DFT results

Within PET-MAD-S 1.6 (machine-learned potential), SeTeZn2 in No. 156 is found to have a mean atomic volume of 25.6 Å³ per atom.

Within MACE-MPA-0 (machine-learned potential), CoFeMnNi2 in No. 6 (1/1 superlattice) is found to have a mean atomic volume of 11.4 Å³ per atom.

AlInGa2Sb4 in P3m1 (1 + 1 superlattice) was studied in PET-OMat-S (machine-learned potential), where its mean atomic volume equals 31.7 Å³ per atom.

Within PET-MAD-S 1.6 (machine-learned potential), AlN2Y in No. 156 is found to have a mean atomic volume of 14.3 Å³ per atom.